Calculations on K3Y2NpTe6 (C2/m) with r²SCAN+rVV10 yield a per-atom electron population of the occupied Te(5s) states of 1.7, a centroid of the occupied Te 5s PDOS (E_VBM = 0) of -10.60 eV, a per-atom electron population of the occupied Te(5p) states of 4.8 and a centroid of the occupied Te 5p PDOS (E_VBM = 0) of -2.19 eV.

Calculations on Ba6Sr2Cu7CoO24 (Pmm2) with r2SCAN meta-GGA yield a per-atom electron population of the occupied O(2p) states of 5.0 and a barycentre of the filled part of the O 2p band referenced to the Fermi energy of -2.12 eV.

With r2SCAN meta-GGA, we obtain for Ta7V6 (R-3m) a per-atom electron population of the occupied Ta(5d) states of 4.1, a barycentre of the filled part of the Ta 5d band referenced to the Fermi energy of -1.73 eV, a per-atom electron population of the occupied V(3d) states of 3.9 and a barycentre of the filled part of the V 3d band referenced to the Fermi energy of -1.32 eV.

Calculations on NaAcNbN3 (C2/c) with r2SCAN meta-GGA yield a per-atom electron population of the occupied N(2p) states of 4.1 and a centroid of the occupied N 2p PDOS (E_VBM = 0) of -2.12 eV.

With r2SCAN meta-GGA, we obtain for Y2Cu3Zn2 (C2/m) a per-atom electron population of the occupied Y(4d) states of 2.5, a barycentre of the filled part of the Y 4d band referenced to the Fermi energy of -1.98 eV, a per-atom electron population of the occupied Cu(3d) states of 9.7, a barycentre of the filled part of the Cu 3d band referenced to the Fermi energy of -3.07 eV, a per-atom electron population of the occupied Zn(3d) states of 9.9 and a barycentre of the filled part of the Zn 3d band referenced to the Fermi energy of -7.37 eV.

With r2SCAN meta-GGA, we obtain for Co2ZnIn (Pmmm) a per-atom electron population of the occupied In(5p) states of 2.7 and a barycentre of the filled part of the In 5p band referenced to the Fermi energy of -4.22 eV.

Calculations on W3Mo5 (Pmm2) with r2SCAN meta-GGA yield a per-atom electron population of the occupied W(5d) states of 4.9, a barycentre of the filled part of the W 5d band referenced to the Fermi energy of -3.16 eV, a per-atom electron population of the occupied Mo(4d) states of 5.2 and a barycentre of the filled part of the Mo 4d band referenced to the Fermi energy of -3.00 eV.

With r2SCAN meta-GGA, we obtain for Ti3Ni12Ga (P-6m2) a per-atom electron population of the occupied Ga(4p) states of 2.7 and a barycentre of the filled part of the Ga 4p band referenced to the Fermi energy of -4.29 eV.

With r²SCAN+rVV10, we obtain for Rb3Y3PuTe8 (R-3m) a per-atom electron population of the occupied Rb(4p) states of 6.0, a centroid of the occupied Rb 4p PDOS (E_VBM = 0) of -11.04 eV, a per-atom electron population of the occupied Y(4d) states of 1.8, a per-atom electron population of the occupied Pu(6d) states of 2.4, a per-atom electron population of the occupied Pu(5f) states of 5.2 and a centroid of the occupied Pu 5f PDOS (E_VBM = 0) of -1.27 eV.

With r²SCAN+rVV10, we obtain for Y6SbTe2Se3 (C2/m) a per-atom electron population of the occupied Y(4d) states of 2.2, a per-atom electron population of the occupied Sb(5s) states of 1.5, a barycentre of the filled part of the Sb 5s band referenced to the Fermi energy of -10.04 eV, a per-atom electron population of the occupied Sb(5p) states of 3.9, a barycentre of the filled part of the Sb 5p band referenced to the Fermi energy of -3.00 eV and a per-atom electron population of the occupied Te(5s) states of 1.6.

Calculations on CsSrLaBr6 (P-31c) with r²SCAN+rVV10 yield a per-atom electron population of the occupied Cs(5p) states of 6.0, a centroid of the occupied Cs 5p PDOS (E_VBM = 0) of -6.05 eV, a per-atom electron population of the occupied La(5d) states of 1.6, a per-atom electron population of the occupied La(4f) states of 0.2, a centroid of the occupied La 4f PDOS (E_VBM = 0) of -0.40 eV and a per-atom electron population of the occupied Br(4p) states of 5.6.

Calculations on BaZr(BO3)2 (R-3) with r2SCAN meta-GGA yield a per-atom electron population of the occupied O(2p) states of 5.0 and a centroid of the occupied O 2p PDOS (E_VBM = 0) of -2.65 eV.

With r2SCAN meta-GGA, we obtain for Sr6Sb2O11 (P1) a per-atom electron population of the occupied Sb(5s) states of 0.7, a centroid of the occupied Sb 5s PDOS (E_VBM = 0) of -7.06 eV, a per-atom electron population of the occupied Sb(5p) states of 1.1, a centroid of the occupied Sb 5p PDOS (E_VBM = 0) of -3.81 eV, a per-atom electron population of the occupied O(2p) states of 5.2 and a centroid of the occupied O 2p PDOS (E_VBM = 0) of -1.65 eV.

With r2SCAN meta-GGA, we obtain for NaGd2RuO6 (P21/c) a per-atom electron population of the occupied O(2p) states of 4.9 and a centroid of the occupied O 2p PDOS (E_VBM = 0) of -2.59 eV.

Calculations on NaBaYBr6 (P-31c) with r²SCAN+rVV10 yield a per-atom electron population of the occupied Ba(5p) states of 6.0, a centroid of the occupied Ba 5p PDOS (E_VBM = 0) of -11.14 eV, a per-atom electron population of the occupied Y(4d) states of 1.6, a per-atom electron population of the occupied Br(4p) states of 5.6 and a centroid of the occupied Br 4p PDOS (E_VBM = 0) of -1.01 eV.

With r²SCAN+U, we obtain for K2Fe(SO4)2·2H2O (P-1) a per-atom electron population of the occupied S(3p) states of 1.2, a centroid of the occupied S 3p PDOS (E_VBM = 0) of -7.54 eV, a per-atom electron population of the occupied O(2p) states of 4.9 and a centroid of the occupied O 2p PDOS (E_VBM = 0) of -4.57 eV.

With r2SCAN meta-GGA, we obtain for Ti4C2AsS (P-6m2) a per-atom electron population of the occupied As(4p) states of 3.7, a barycentre of the filled part of the As 4p band referenced to the Fermi energy of -3.29 eV, a per-atom electron population of the occupied S(3p) states of 4.7 and a barycentre of the filled part of the S 3p band referenced to the Fermi energy of -5.01 eV.

Calculations on TbRuSi (Pnma) with r2SCAN meta-GGA yield a per-atom electron population of the occupied Tb(5d) states of 2.2, a barycentre of the filled part of the Tb 5d band referenced to the Fermi energy of -2.40 eV, a per-atom electron population of the occupied Ru(4d) states of 7.5, a barycentre of the filled part of the Ru 4d band referenced to the Fermi energy of -2.25 eV, a per-atom electron population of the occupied Si(3p) states of 2.7 and a barycentre of the filled part of the Si 3p band referenced to the Fermi energy of -3.17 eV.

Calculations on C16H13IN2O (P-1) with r²SCAN+rVV10 yield a per-atom electron population of the occupied C(2p) states of 2.7, a centroid of the occupied C 2p PDOS (E_VBM = 0) of -4.91 eV, a per-atom electron population of the occupied H(1s) states of 0.7, a centroid of the occupied H 1s PDOS (E_VBM = 0) of -5.78 eV, a per-atom electron population of the occupied O(2p) states of 4.7 and a centroid of the occupied O 2p PDOS (E_VBM = 0) of -3.89 eV.

With r²SCAN+rVV10, we obtain for HoAl3Cl12 (P3_112) a per-atom electron population of the occupied Ho(5d) states of 1.6, a per-atom electron population of the occupied Al(3p) states of 1.4, a per-atom electron population of the occupied Cl(3p) states of 5.4 and a centroid of the occupied Cl 3p PDOS (E_VBM = 0) of -1.83 eV.

Calculations on Gd3Rh2Cd3 (P-62m) with r2SCAN meta-GGA yield a per-atom electron population of the occupied Gd(5d) states of 2.3, a barycentre of the filled part of the Gd 5d band referenced to the Fermi energy of -2.11 eV, a per-atom electron population of the occupied Gd(4f) states of 7.0, a barycentre of the filled part of the Gd 4f band referenced to the Fermi energy of -5.24 eV, a per-atom electron population of the occupied Rh(4d) states of 8.5 and a barycentre of the filled part of the Rh 4d band referenced to the Fermi energy of -2.22 eV.

With r²SCAN+rVV10, we obtain for C4H8AsOPS2 (P-1) a per-atom electron population of the occupied S(3p) states of 4.2 and a centroid of the occupied S 3p PDOS (E_VBM = 0) of -2.04 eV.

Calculations on MgFe2P2 (I4/mmm) with r2SCAN meta-GGA yield a per-atom electron population of the occupied Fe(3d) states of 7.1, a barycentre of the filled part of the Fe 3d band referenced to the Fermi energy of -2.36 eV, a per-atom electron population of the occupied P(3p) states of 3.8 and a barycentre of the filled part of the P 3p band referenced to the Fermi energy of -5.47 eV.

Calculations on BaCuGaF6 (C2) with r2SCAN meta-GGA yield a per-atom electron population of the occupied Ba(5p) states of 5.9, a centroid of the occupied Ba 5p PDOS (E_VBM = 0) of -13.04 eV, a per-atom electron population of the occupied Cu(3d) states of 9.8, a centroid of the occupied Cu 3d PDOS (E_VBM = 0) of -0.58 eV, a per-atom electron population of the occupied Ga(4s) states of 0.4 and a centroid of the occupied Ga 4s PDOS (E_VBM = 0) of -9.18 eV.

Calculations on Hf2Ta4Al3C3 (C2/c) with r2SCAN meta-GGA yield a per-atom electron population of the occupied Hf(5d) states of 3.0, a barycentre of the filled part of the Hf 5d band referenced to the Fermi energy of -3.07 eV, a per-atom electron population of the occupied Ta(5d) states of 3.9, a barycentre of the filled part of the Ta 5d band referenced to the Fermi energy of -3.35 eV, a per-atom electron population of the occupied Al(3p) states of 2.3 and a barycentre of the filled part of the Al 3p band referenced to the Fermi energy of -3.18 eV.

With r2SCAN meta-GGA, we obtain for Sr2Ir3PtGa4 (P-4m2) a per-atom electron population of the occupied Ir(5d) states of 8.3, a barycentre of the filled part of the Ir 5d band referenced to the Fermi energy of -2.44 eV, a per-atom electron population of the occupied Pt(5d) states of 9.0, a barycentre of the filled part of the Pt 5d band referenced to the Fermi energy of -3.61 eV, a per-atom electron population of the occupied Ga(4s) states of 1.3 and a barycentre of the filled part of the Ga 4s band referenced to the Fermi energy of -6.91 eV.

Calculations on BaSrAuSi3 (Fmmm) with r2SCAN meta-GGA yield a per-atom electron population of the occupied Ba(5p) states of 6.0, a barycentre of the filled part of the Ba 5p band referenced to the Fermi energy of -13.70 eV, a per-atom electron population of the occupied Au(5d) states of 9.7, a barycentre of the filled part of the Au 5d band referenced to the Fermi energy of -5.31 eV, a per-atom electron population of the occupied Si(3p) states of 3.4 and a barycentre of the filled part of the Si 3p band referenced to the Fermi energy of -3.05 eV.

With r2SCAN meta-GGA, we obtain for LaNbNi2Sn2 (Pmn21) a per-atom electron population of the occupied Ni(3d) states of 8.8, a centroid of the occupied Ni 3d PDOS (E_VBM = 0) of -2.10 eV, a per-atom electron population of the occupied Sn(5s) states of 1.4, a centroid of the occupied Sn 5s PDOS (E_VBM = 0) of -7.60 eV, a per-atom electron population of the occupied Sn(5p) states of 3.0 and a centroid of the occupied Sn 5p PDOS (E_VBM = 0) of -2.47 eV.

With r2SCAN meta-GGA, we obtain for zinc blende CrN a per-atom electron population of the occupied Cr(3d) states of 4.5, a barycentre of the filled part of the Cr 3d band referenced to the Fermi energy of -3.21 eV, a per-atom electron population of the occupied N(2p) states of 4.1 and a barycentre of the filled part of the N 2p band referenced to the Fermi energy of -5.46 eV.

Calculations on BaGdCuTe3 (Cmcm) with r²SCAN+rVV10 yield a per-atom electron population of the occupied Ba(5p) states of 6.0, a centroid of the occupied Ba 5p PDOS (E_VBM = 0) of -13.63 eV, a per-atom electron population of the occupied Gd(5d) states of 2.0, a per-atom electron population of the occupied Gd(4f) states of 7.1, a centroid of the occupied Gd 4f PDOS (E_VBM = 0) of -5.46 eV and a per-atom electron population of the occupied Cu(3d) states of 9.8.

With r2SCAN meta-GGA, we obtain for Ba6Mg7H26 (Immm) a per-atom electron population of the occupied Ba(5p) states of 6.0, a centroid of the occupied Ba 5p PDOS (E_VBM = 0) of -11.77 eV, a per-atom electron population of the occupied H(1s) states of 1.7 and a centroid of the occupied H 1s PDOS (E_VBM = 0) of -1.87 eV.

Calculations on La3Ir2B2N3 (I4/mmm) with r2SCAN meta-GGA yield a per-atom electron population of the occupied La(5d) states of 1.5, a barycentre of the filled part of the La 5d band referenced to the Fermi energy of -2.99 eV, a per-atom electron population of the occupied La(4f) states of 0.2, a barycentre of the filled part of the La 4f band referenced to the Fermi energy of -2.43 eV, a per-atom electron population of the occupied Ir(5d) states of 7.8 and a barycentre of the filled part of the Ir 5d band referenced to the Fermi energy of -3.25 eV.